First-principles data

r2SCAN meta-GGA gives GaVGe (P3₁12) a mean density of states in a window of roughly ±0.2 eV centred on EF of 0.543 states/eV per atom. r2SCAN meta-GGA predicts that BiNa₂Tl (Pmmn) (remark: doubtful: the k-points may have missed a band edge, or a crossing of bands) has a directional harmonic mean hole mass ⟨1/mh*⟩⁻¹ of 0.216 m₀.